Simulation summary

Calculations on the gas-phase reaction GaHEt2 → GaEt2 + H with CCSD(T)//PBE0-D3(BJ) (remark: not checked against measurements) yield a bond dissociation enthalpy (BDE) at 298 K of 338.7 kJ/mol. With rev-vdW-DF2//r²SCAN+rVV10, we obtain for the reaction Zr(OCH3)4* → Zr vacancy + Zr(OCH3)4(g) at a top Zr atom (originally bonded to already come out onto the surface, 6.4 Å from its site, and has 6 F) on surface-fluorinated monoclinic ZrO2(-111) (F coverage: 18.0 atoms/nm²) (in a rebuilt form of the surface, 1.33 nm² cell) (remark: not checked against measurements; includes a rearrangement of the surface; the surface has many rebuilt forms, and lower ones may exist; the surface is metastable, as it has a lower form) a desorption energy of the etching product of 3.17 eV. With DFT (PBEsol), we obtain for vacancy-mediated molybdenum diffusion on the aluminum sublattice in face-centered cubic aluminium (path: the lowest for long-range travel) an activation energy for migration of 2.35 eV. Calculations on fluorine at a substitutional site in cubic carbon (C) (#227) (neutral, 1 unpaired electron, 1e20 defects/cm³) with HSE06 (partly with r²SCAN force constants) + T-matrix and Boltzmann transport (remark: the same calculation in r2SCAN missed its lab check; leaves out scattering by the defect's spin or reorientation; from a small supercell, whose images affect the defect strongly) yield an avg. phonon-defect scattering rate (ΔM only, f = 4 THz) of 0.014 ns⁻¹, an avg. phonon-defect scattering rate (ΔM only, f = 6 THz) of 0.078 ns⁻¹, an avg. phonon-defect scattering rate (ΔM only, f = 8 THz) of 0.28 ns⁻¹, an avg. phonon-defect scattering rate (ΔM only, f = 12 THz) of 2.2 ns⁻¹, an avg. phonon-defect scattering rate (ΔM only, f = 16 THz) of 15 ns⁻¹ and an avg. phonon-defect scattering rate (ΔM only, f = 24 THz) of 25 ns⁻¹. With transition-state theory on r²SCAN+rVV10, we obtain for the reaction Mo(CO)6 → Mo(CO)6* (between the inhibitors) at a full inhibitor layer of (dimethylamino)trimethylsilane (bound by SiMe3(NMe2) → SiC5H14N* + ½ H2; 2.0 per nm²) on pristine Mo(110) (1.54 nm² cell, gas at 10 Pa) (remark: not checked against measurements; from a constrained structure, not a true saddle; its electronic state is in doubt; the inhibitors move aside, over an unknown barrier; the top may be a constrained point on the way into the layer; with estimated vibrations) a base-10 logarithm of the Arrhenius A factor for reaction from the adsorbed precursor state in s⁻¹ at 250 °C of 10.8 and a log10 of the rate constant from the adsorbed state in s⁻¹ at 250 °C of 5.9. With DD-RSH-CAM, we obtain for an arsenic dopant on an oxygen site in rhombohedral barium titanium oxide a d_NN(As–Ti) at q = 0 of 2.37 Å, an As dopant offset from the lattice site at q = 0 of 0.10 Å, a d_NN(As–Ti) at q = -1 of 2.30 Å and an As dopant offset from the lattice site at q = -1 of 0.09 Å. With DFT (r2SCAN), we obtain for tetragonal Pd8In2Se (#123) (r2SCAN structure) a ballistic conductance per unit area across the (001) plane of 0.188 ×10¹⁵ S/m², a ballistic conductance per unit area across the (100) plane of 0.285 ×10¹⁵ S/m², a ballistic conductance per unit area across the (110) plane of 0.280 ×10¹⁵ S/m², a ballistic conductance per unit area across the (101) plane of 0.280 ×10¹⁵ S/m² and a ballistic conductance per unit area across the (111) plane of 0.281 ×10¹⁵ S/m². Calculations on the reaction SiH3OCH(CH2N(CH3)2)(CH3)* → SiH2OCH(CH2N(CH3)2)(CH3)* + H* on Cu(111) with optB88-vdW//rev-vdW-DF2 (remark: not checked against measurements) yield a ΔE_r (each adsorbed species calculated separately) of -0.57 eV. Calculations on the reaction Ni(CO)4* → Ni(CO)3* + CO* on Al/Ni-terminated NiAl(110) precovered with 4.3 CO per nm² (0.94 nm² cell) with harmonic transition-state theory on optB88-vdW//rev-vdW-DF2 (remark: the same calculation in rev-vdW-DF2 missed its lab check on clean surfaces' barriers; an adsorbed state may be short-lived; it may split as it lands; may be too fast, as any rise to the separated fragments isn't counted) yield a log10 of the forward rate constant in s⁻¹ at 200 °C of 11.5, a log10 of the forward rate constant in s⁻¹ at 300 °C of 11.7 and a log10 of the forward rate constant in s⁻¹ at 400 °C of 11.9. With a collision-limit estimate on ωB97M-V//PBE0-D3(BJ), we obtain for the gas-phase reaction [La(OSiMe3)3]2 → 2 La(OSiMe3)3 (remark: not checked against measurements) a maximum possible log10 k∞ at 200 °C, k∞ in s⁻¹ of -7.3, a maximum possible log10 k∞ at 300 °C, k∞ in s⁻¹ of -2.2 and a maximum possible log10 k∞ at 400 °C, k∞ in s⁻¹ of 1.3. With RPBE//rev-vdW-DF2, we obtain for the cleavage of adsorbed CH3CH into adsorbed CH2CH and one H adatom on the Si-terminated (021) face of TiSi2 in the C49 structure (lattice constants ordered a < c < b) (remark: not checked against measurements) a ΔE_r (each adsorbed species calculated separately) of 0.00 eV. Calculations on HfO2 in the orthorhombic Pbcn structure with 3.12% Ba on the cation sublattice and 1.56% charge-compensating vacancies on the O sublattice (clamped to the polar phase's (001) plane at -3% biaxial strain, in its own lowest orientation, one quasi-random Hf31BaO63 cell) with r²SCAN+rVV10 yield a crystal volume per cation-sublattice site of 35.89 Å³ and an in-plane film stress, averaged over the two in-plane directions (tensile > 0) of -6.3 GPa.